K2BaCuN6O12 (Fmmm), neutral O vacancy (site 3 of 3), 44-atom cell, from the pure elements by MACE-MPA-0 (machine-learned potential) -> defect formation enthalpy ΔHf 2.24 eV
YFe₆Si₆(101̄1) surface (P6/mmm, No. 191), 3.7 Å thick film by r²SCAN+rVV10 -> calculated energy gap 0.00 eV